| Formula | Space group | System | Theory | Remark | Electron affinity [eV] | measured |
|---|---|---|---|---|---|---|
| Ge2SeTe | Cm | (010) surface, 12.1 Å film | r2SCAN | - | 4.15 | - |
| LiCuS | P6$_3$/mmc | (11-20) surface, film 3.9 angstroms in thickness | r2SCAN | - | 1.47 | - |
| MoSeTe | P-3m1 | sheet, 1 layer | LDA | doubtful | 3.68 | - |
| ZrPtS$_2$Se$_2$ | Pm | two-dimensional (2D) nanosheet, 1 ML | HSE06@PBE | doubtful | 4.57 | - |
| 2H-SnS2 | P-3m1 | sheet, 1 layer | PBE+D3(BJ) | - | 5.23 | SnS2 (P-3m1): electron affinity = 4.16 eV (single crystal, 300 K, slight surface contamination, possible band bending, XPS and IPES) |
| tin dioxide (SnO$_2$) | P3$_1$21 | (0001) surface, film 10.4 angstroms in thickness | r2SCAN | - | 5.42 | SnO2 (P42/mnm): electron affinity = 4.5 eV |
| magnesium fluoride (MgF$_2$) | - | (100) surface slab, thickness ≈ 9 Å, H substituted for the outermost F | PBEsol | - | 2.29 | - |
| Hf3Zr2S9Se | Cm | sheet, 2 layers | r2SCAN+D3(BJ) | - | 5.21 | - |
| diamond cubic Si | Fd-3m | (001) surface, 14.9 Å film, hydrogen-capped | LDA | - | 4.15 | - |
| ordered In$_{0.5}$Ga$_{0.5}$S | R3m | two-dimensional (2D) nanosheet, 3-layer slab | r2SCAN+D3(BJ) | doubtful | 5.12 | - |
| Al$_3$N$_2$As | Imm2 | (100) surface, film 8.2 angstroms in thickness | PBE | - | 3.71 | - |
| MgHgZnTe$_3$ | Imm2 | (100) surface, film 6.7 angstroms in thickness | PBEsol | - | 3.88 | - |
| ordered Ge$_{0.5}$Si$_{0.5}$O$_2$ | C222$_1$ | (110) surface, film 10.2 angstroms in thickness | RPBE | - | 3.91 | - |
| ordered Ga$_{0.2}$Al$_{0.8}$Sb | Imm2 | (010) surface, film 10.9 angstroms in thickness | r2SCAN | - | 4.18 | - |
| GaSb | - | (110) film, about 11 Å thick, with Bi for the outermost Sb | PBE | - | 3.79 | - |
| PbCdTe$_2$ | R3m | two-dimensional (2D) nanosheet, 3-layer slab | PBE+D3 | doubtful | 4.70 | - |